Simulation summary

formula; space group; case; method; result
SnSiO4; P2_1, #4; -1% biaxial strain in the (010) plane; PBEsol; "harmonic mean of the directional hole effective masses 4.629 mₑ; strain energy 0.791 meV atom⁻¹; direction-averaged in-plane stress σ_ip (positive for tension) -0.493 GPa"
Hf2Ti2VN5; I4/mmm, #139; +1% biaxial strain in the (001) plane; MACE-MPA-0 (machine-learned potential); "strain energy 3.259 meV atom⁻¹; direction-averaged in-plane stress σ_ip (positive for tension) 4.886 GPa"
TiHf2NbO8; Cmm2, #35; +4.5% shear strain between [001] and [100]; LDA; "⟨d_NN⟩ 1.992 Å; shortest Nb–neighbor distance in the first coordination shell 1.970 Å; longest center-to-vertex distance in the Nb coordination polyhedron 2.027 Å"
BeHgZn2Te4; P-4m2, #115; Pmm2 order with 57% unlike pairs; PBE; V/N 30 Å^3/atom
Ca3Zr3In2C2; P-4m2, #115; -; r²SCAN; V/N 22 Å^3/atom
V8NiAg2Cu; P4/mmm; -; PBE; total magnetic moment per atom 0.0 μB/atom
1:2 ordered perovskite Ba3MgNb2O9; -; -2.4% uniaxial strain along [0001]; r²SCAN; mean ε_trans 0.531 %
Bi2InSbS6; -; 2D sheet; r²SCAN; calculated bandgap 1.3 eV